Computed values

Calculations on (Zn, Si) co-doped layered hexagonal GaN with 16.7% Zn and 16.7% Si on the cation sites, layers held flat (epitaxial constraint: wurtzite-phase (0001), biaxial strain 0%, single quasirandom configuration, Ga32Zn8Si8N48) with r2SCAN+rVV10 yield a Ga effective coordination number of 3.2, a mean bond distance of Ga to its bonded neighbours of 1.857 angstrom, a Zn effective coordination number of 3.1, a mean bond distance of Zn to its bonded neighbours of 1.917 angstrom, a Si effective coordination number of 3.5 and a mean bond distance of Si to its bonded neighbours of 1.734 angstrom.

With r2SCAN+rVV10, we obtain for zinc blende GaN with Mg on 8.33% of the cation sites and Sn on 8.33% of the cation sites (stress-free, one quasi-random Ga40Mg4Sn4N48 cell) a Ga effective coordination number of 4.0, a mean bond distance of Ga to its bonded neighbours of 1.949 angstrom, a Sn effective coordination number of 4.0, a mean bond distance of Sn to its bonded neighbours of 2.052 angstrom, a Mg effective coordination number of 4.0 and a mean bond distance of Mg to its bonded neighbours of 2.043 angstrom.

With r2SCAN+rVV10, we obtain for planar-constrained layered-hexagonal GaN:As (As on 2.08% of anion sites) (fully relaxed Ga48N47As supercell) a Ga effective coordination number of 3.4, a mean bond distance of Ga to its bonded neighbours of 1.930 angstrom, a N effective coordination number of 3.4, a mean bond distance of N to its bonded neighbours of 1.930 angstrom, an As effective coordination number of 4.2 and a mean bond distance of As to its bonded neighbours of 2.292 angstrom.

With r2SCAN+rVV10, we obtain for Pca2₁ Hf0.5Zr0.5O2 with 12.5% Ga on cation sites, compensated by vacancies on 3.12% of O sites (Hf14Zr14Ga4O62 SQS supercell, one configuration, matched to the polar phase's (001) plane at +2% biaxial strain, own lowest-energy orientation) a Ga effective coordination number of 5.1, a mean bond distance of Ga to its bonded neighbours of 1.962 angstrom, a Hf effective coordination number of 6.2, a mean bond distance of Hf to its bonded neighbours of 2.116 angstrom, a Zr effective coordination number of 6.3 and a mean bond distance of Zr to its bonded neighbours of 2.135 angstrom.